Simulation summary

crystal; space group; case; method; result; experiment
Ti3Au; Pm-3n; on the lattice of Zr3Au; HSE06; theoretical band gap E_g 0.00 eV; unstrained Ti3Au (A15, Pm-3n): band gap = 0 eV (a metal, no gap)
orthorhombic SrAg2SnS4; I222, #23; -; N12-SX; theoretical E_g^dir 1.881 eV; -
monoclinic La6HfSc2; C2/m, #12; -; HSE06; theoretical band gap E_g 0.00 eV; -
Sr2ZrRuO6; I4/m; -; TM; net magnetization 0.20 μB/atom; -
triclinic C7H7FO4; P-1, #2; -; HSE06+D3; "ρ 1.579 g/cm^3; average nearest-neighbour interatomic distance 1.128 Å; a-axis lattice constant 3.689 Å; lattice parameter b 7.799 Å; length of lattice vector c 12.98 Å; d_avg (F site to first-shell neighbours) 1.356 Å"; -
monoclinic C18H8N4Te2; C2/m, #12; at a pressure of 1 GPa; LDA; density of states within about 0.4 eV of the Fermi energy 0.165 states/eV per atom; -
tetragonal CrCu2ZnN; P4/mmm, #123; under biaxial strain of -1.5% in the (001) plane; PBEsol+SOC; "density of states within about 0.2 eV of the Fermi energy 0.500 states/eV per atom; highest spin magnetic moment among all atomic sites 1.321 μ_B; magnitude of the largest atomic orbital magnetic moment 0.009 μ_B"; -
monoclinic MgAu2SiS2TeSe; Cc, #9; -; PBEsol; atomic volume 23.9 Å3/atom; -
rhombohedral ZrB2C; R-3m, #166; -; PBEsol; bulk elastic modulus 216 GPa; -
alpha-TiPd; -; ε_[100] = -1.2%, uniaxial; SevenNet-l3i5 (machine-learned potential); "elastic strain energy 0.710 meV per atom; axial stress under uniaxial loading (tensile positive) -1.210 GPa"; -
tetragonal Li2CdSiTe4; I-42m, #121; ε_[001] = -0.75%, uniaxial; PET-OMat-S (machine-learned potential); atomic volume 31.0 Å3/atom; -
monoclinic sodium octafluorotantalate; C2/c, #15; +2% biaxial strain in (100), no Poisson relaxation; PBEsol; "elastic strain energy 2.033 meV per atom; mean in-plane normal stress in the tension-positive convention 1.743 GPa"; -